DFT results

compound; theory; remark; solute relaxation volume [Å3]; pre-exponential frequency factor [THz]; solute tracer diffusion activation energy [eV]; log base 10 of the solute diffusivity in square centimeters per second
Au solute in Cu under −0.8 GPa at T = 410 °C; LDA; positive pressure is hydrostatic tension; 6.80; 2.70; 2.14; -18.10